Calculated properties

compound & space group & case & functional & result & lab value \\
\hline
SrFe2PbO6 & P4/mmm & - & PBE & density of states within about 0.2 eV of the Fermi level 0.229 states/eV per atom; spin polarisation near the Fermi level -18.83 %; largest spin moment on one atom 2.594 μB & - \\
chalcopyrite CuInSe2 & I-42d & - & PBEsol & lattice constant a 5.768 Å; lattice constant c 11.61 Å; density 5.785 g/cm³; mean distance to the nearest neighbour 2.452 Å & a = 5.78, c = 11.6 Å (chalcopyrite), density = 5.77 g/cm³ (chalcopyrite) \\
ordered Ge0.5Si0.5O2 & F-43m & - & LDA & formation energy -2.35 eV per atom & - \\
LuGa2AlO6 & Cm & under biaxial strain of -1.5% in the (001) plane & PBE & energy relative to the unstrained cell 5.047 meV/atom; mean in-plane stress, positive in tension -4.457 GPa & - \\
Rb4MgFe3F12 & C222 & - & PBE+U & net magnetic moment 0.60 μB per atom & - \\
Au2ZnGeS4 & I-42m & - & r²SCAN & density 6.479 g/cm³; mean distance to the nearest neighbour 2.330 Å; lattice constant a 5.361 Å; lattice constant c 11.78 Å; mean distance from the Ge site to its 4 nearest neighbours 2.256 Å & - \\
PbAs2S4 & Pnma & under biaxial strain of +0.75% in the (010) plane & PBE & longest distance from S to its first shell of neighbours 2.519 Å; strain normal to the (010) plane -0.182 % & - \\
RbSnBr3 & Pm-3m & under biaxial strain of -0.5% in the (111) plane & PBE & hole mass (harmonic mean over directions) 0.061 m_e; energy relative to the unstrained cell 0.096 meV/atom; mean in-plane stress, positive in tension -0.097 GPa & - \\